crystal; symmetry; theory; net moment [μB per atom]
FeNiCo2; P4/mmm, No. 123; DFT (LDA); 1.7